Calculations on a neutral native La interstitial (La_{i}) in cubic LaInF6 (Fm-3m) (32-site supercell, all Δμ = 0 relative to the elemental phases) with r2SCAN+D3(BJ) yield a formation energy of -0.04 eV.
Calculations on Zr2Ni2Ag (P4/mbm) with DFT (LDA) yield an electronic DOS in a window of about ±0.2 eV centered on the Fermi energy of 0.774 states/eV per atom.
With DFT-PBEsol, we obtain for a Zr dopant on a vanadium site (Zr_{V}) in tetragonal Nb2VRh (P42/mmc) (substitution level 1/8) an electronic DOS in a window of about ±0.4 eV centered on the Fermi energy of 0.974 states/eV per atom.
Calculations on rhombohedral ordered In0.75Ga0.25Se (R3m) with rVV10 yield a cell parameter a of 4.045 angstrom and a lattice constant c of 49.67 angstrom.
Calculations on Se substituting for I (3-fold site) in RbBeI3 (C2/m) (1 in 18) with DFT-PBEsol yield a substitutional energy of 1.46 eV.
With DFT-HSE06, we obtain for the (010) surface of Sr2GeNAs (P21/m) (5.9 Å film) an EA of 2.33 eV.
With DSH, we obtain for TeAsI (P21/m) a theoretical max. energy gap near E_F of 1.265 eV and a theoretical energy gap between occupied and unoccupied states of 1.265 eV.
With MACE-MPA-0 (machine-learned potential), we obtain for orthorhombic LaNi3Zn2 (Cmcm) a bulk modulus K of 77 GPa.
With DFT-HSE06, we obtain for the (101) surface of LuAg4 (I4/m) (10.5 Å film) a theoretical electronic band gap of 0.00 eV.
With DFT-r2SCAN, we obtain for the (11-20) rhombohedral RbHoS2 surface (R-3m) (film 4.0 angstroms in thickness) (remark: not the ground state) an EA of 3.65 eV.
Calculations on the (110) surface of PtAg2Cu3 (Pmmm) (4.4 Å film) with DFT-PBEsol yield a surface energy σ of 1.33 J/m^2.
With DFT-HSE06, we obtain for the (11-20) hexagonal ZrAuIn surface (P63/mmc) (film 4.8 angstroms in thickness) a workfunction of 4.30 eV.